DFT results

[r²SCAN] Fe2Rh3Pd3 (space group Pmmm): avg. Bader charge (Fe) = 0.80 e, avg. Bader charge (Rh) = -0.24 e, avg. Bader charge (Pd) = -0.29 e
[r²SCAN] La2CdRhO6 (space group P21/c): energy above the convex hull = 9 meV/atom, atomization energy per atom = 5.55 eV per atom, ρ = 7.22 g/cm3
[r2SCAN+rVV10] C24H40N2O4 (space group P-1): elastic constant C24 = 1.1 GPa, elastic constant C25 = 0.9 GPa, elastic constant C26 = 2.5 GPa, elastic constant C34 = 5.8 GPa, elastic constant C35 = -1.8 GPa, elastic constant C36 = 2.2 GPa
[r2SCAN shifted to the HSE06 gap] Sr2Zn7F18 (space group P-1): photon energy at which the direct absorption coefficient reaches 1 μm⁻¹ = 7.51 eV, calculated E_onset − E_g = 0.84 eV, photon energy at which the direct absorption coefficient reaches 10 μm⁻¹ = 8.33 eV, α at 589 nm (direct transitions only) = 0.00 per μm, ideal solar cell efficiency for a 0.5 μm thick absorber with direct absorption only = 0.0 %